Calculated properties

formula	space group	system	functional	remark	surface energy σ [J/m2]
cubic Ni$_{4}$AgS$_{8}$(001) surface	F$\bar{4}$3m	9.6 Å film	r2SCAN	-	0.33
orthorhombic KPbF$_{2}$Br(100) surface	Cmcm	8.9 Å film	PET-MAD-S 1.6 (machine-learned potential)	-	0.35
orthorhombic Pb$_{3}$ZnSTe$_{3}$(010) surface	Amm2	11.8 Å film	PET-OMat-S (machine-learned potential)	-	0.20
Rh3Al4	R-3m	(0001) surface, 13.4 Å film	HISS	doubtful: it includes the strain energy of another functional's geometry	1.63